First-principles data

According to PBE, alpha-diantimony tetroxide has an energy per atom referenced to the C2/c structure of 1.51 meV/atom.
At the HSE06@PBE level, Ca₃SbN (Pm3̄m) (uniaxial [110] strain of +2%) shows a computed smallest direct gap of 1.300 eV.
According to rSCAN, the vanadium iridium silicide VIrSi (F4̄3m) has a formation energy from the elements of -0.73 eV atom⁻¹.
According to LDA, VSnS4 (P3m1) (remark: doubtful: it includes the strain energy of another functional's geometry) has a formation energy from the elements of -0.74 eV atom⁻¹.
According to PBEsol, an isolated sheet of mercury gallium selenide HgGaSe₂ (remark: doubtful) has a work function of 5.90 eV.
According to PBEsol, intermetallic GdRu₄Ga₈ (I4/mmm) (biaxial ε∥ = +3%, (001) plane) has a (001) out-of-plane strain of -3.687 %.
At the PBE level, the molybdenum niobium oxide MoNb₃O₈ (Cm) (at a pressure of 6 GPa) shows a density of electronic states g(E) within roughly 0.4 eV on either side of the Fermi level of 0.237 states/eV per atom.
According to PET-MAD-S 1.6 (machine-learned potential), Hg₂SSe (P4̄m2) has a lowest zone-center optical phonon frequency (negative if imaginary) of 26.13 cm⁻¹.